Calculated properties

crystal  system  theory  remark  result
gaseous VCl3(SMe)  name: trichloro(methanethiolato)vanadium  ωB97M-V//ωB97X-D3(BJ)  not checked against measurements; far from the other functionals  adiabatic electron affinity 3.70 eV
gaseous TiH(NHMe)2  name: hydridobis(methylamido)titanium  ωB97M-V//ωB97X-D3(BJ)  not checked against measurements  adiabatic electron affinity 0.24 eV
gaseous Si(CH2tBu)Cl3  name: trichloro(neopentyl)silane  ωB97M-V//ωB97X-D3(BJ)  -  adiabatic electron affinity 0.28 eV
gaseous SiI(OMe)3  name: iodotrimethoxysilane  PBE0-D3(BJ)//ωB97X-D3(BJ)  not checked against measurements; the ion is at best metastable  adiabatic electron affinity 0.01 eV; anion vertical detachment energy 2.10 eV
gaseous SnMe3(NEt2)  name: (diethylamido)trimethyltin  B2GP-PLYP-D3(BJ)//ωB97X-D3(BJ)  not checked against measurements; the ion is at best metastable  adiabatic electron affinity -0.51 eV; anion vertical detachment energy 0.91 eV
gaseous CoOBr2  name: dibromooxocobalt  ωB97M-V//ωB97X-D3(BJ)  not checked against measurements; the double hybrid and the other functionals disagree  adiabatic electron affinity 4.74 eV
gaseous Ni(CO)3(PH3)  name: tricarbonyl(phosphine)nickel  r2SCAN-D4//ωB97X-D3(BJ)  not checked against measurements  adiabatic electron affinity (the anion is in loosely held pieces) 0.50 eV; anion vertical detachment energy (the anion is in loosely held pieces) 1.54 eV
gaseous ZnMeF  name: fluoro(methyl)zinc  CCSD(T)//ωB97X-D3(BJ)  not checked against measurements; the ion is at best metastable; a dipole-bound anion wouldn't show in this basis  adiabatic electron affinity -0.08 eV
gaseous ZnMe(OSiMe3)  name: methyl(trimethylsiloxo)zinc  r2SCAN-D4//ωB97X-D3(BJ)  not checked against measurements; the ion is at best metastable  adiabatic electron affinity 0.02 eV; anion vertical detachment energy 1.23 eV
gaseous Sn(NHMe)  name: (methylamido)tin  ωB97M-V//ωB97X-D3(BJ)  not checked against measurements  adiabatic electron affinity 0.54 eV
gaseous CF3CH=CHF  name: (E)-1,3,3,3-tetrafluoropropene  CCSD(T)//ωB97X-D3(BJ)  the ion is at best metastable  adiabatic electron affinity -0.46 eV
gaseous In(acac)  name: (acetylacetonato)indium  B2GP-PLYP-D3(BJ)//ωB97X-D3(BJ)  not checked against measurements; the ion is at best metastable  adiabatic electron affinity -0.07 eV; anion vertical detachment energy 0.26 eV